Task: estimate the r2SCAN+rVV10 result for the (10-17) surface plane of pilsenite (Bi4Te3).
Answer: work function 4.17 eV

Q: What does r2SCAN give for Ga8SiO14(010) surface (space group Pmc2_1, orthorhombic)?
A: The work function is 5.78 eV.

Q: What does r2SCAN give for the (10-10) surface of MoOs3 (space group P63/mmc)?
A: The work function is 4.97 eV.

Q: What does r2SCAN give for the (011) surface of YAlC (space group Cmcm)?
A: The work function is 3.10 eV.

Q: What does r2SCAN give for IrZr2(321) surface (space group I4/mcm, tetragonal)?
A: The work function is 3.65 eV.

Q: What does r2SCAN give for CaGeN(010) surface (space group C2/m, monoclinic)?
A: The work function is 4.26 eV.

Q: What does r2SCAN give for Zn5Cr(130) surface (space group Cmmm, orthorhombic)?
A: The work function is 4.33 eV.

Task: estimate the r2SCAN result for A15 SnZr3(100) surface.
Answer: work function 3.59 eV

Task: estimate the r2SCAN result for ZnBa(211) surface (space group Pm-3m, cubic).
Answer: work function 2.26 eV

Q: What does r2SCAN give for the (201) surface of ThCo2Ni3 (space group Cmmm)?
A: The work function is 3.98 eV.

Q: What does r2SCAN give for the (110) surface of Sc3CdN (space group Pm-3m)?
A: The work function is 2.69 eV.

Task: estimate the r2SCAN result for the (100) surface of A15 Mo3Os (space group Pm-3n).
Answer: work function 4.49 eV

Task: estimate the r2SCAN result for GaSc3S(110) surface (space group Pnma, orthorhombic).
Answer: work function 3.21 eV

Task: estimate the PBEsol result for Sn3Ti10Sb3(10-10) surface (space group P-62m, hexagonal).
Answer: work function 4.40 eV

Task: estimate the r2SCAN result for the (131) surface of MnNi5 (space group Cmmm).
Answer: work function 4.77 eV

Q: What does r2SCAN+rVV10 give for InBi2Se4(0001) surface (space group R-3m, rhombohedral)?
A: The work function is 4.91 eV.